[r2SCAN+rVV10//rev-vdW-DF2] reaction Ru(cod)(CO)3* + O* → Ru(cyclo[CCH2CH2CHCHCH2CH2CH])(CO)3* + OH* on Ru(0001) precovered with 7.5 O per nm², 1.59 nm² cell, cod: 1,5-cyclooctadiene (remark: the same calculation in rev-vdW-DF2 missed its lab check on clean surfaces' barriers; the clean surface's cell may differ in width; the clean surface's value is doubtful): difference in gas-referenced transition-state energy between the covered and clean surfaces (covered − clean) = 1.83 eV
[RPBE//rev-vdW-DF2] step H2O* → OH* + H* on hfac-precovered Rh(111) (1.3 hfac/nm²), 1.57 nm² cell, hfac: hexafluoroacetylacetonate (remark: the clean surface's cell may differ in width): difference in gas-referenced transition-state energy between the covered and clean surfaces (covered − clean) = 0.00 eV
[optB88-vdW//rev-vdW-DF2] HCOOH* → COOH* + H* on acac-precovered Mo(321) (1.8 acac/nm²), 1.67 nm² cell, acac: acetylacetonate (remark: the same calculation in rev-vdW-DF2 missed its lab check on clean surfaces' barriers; the layer has a lower arrangement that the search missed; the clean surface's cell may differ in width): difference in gas-referenced transition-state energy between the covered and clean surfaces (covered − clean) = -0.10 eV
[RPBE//rev-vdW-DF2] the reaction HBr* → Br* + H* on Si-terminated Mo3Si(110) precovered with 7.4 Br per nm², 1.35 nm² cell (remark: the layer rearranges into a higher form than its reference, and a lower one may exist; it binds differently on the clean surface): difference in gas-referenced transition-state energy between the covered and clean surfaces (covered − clean) = 1.43 eV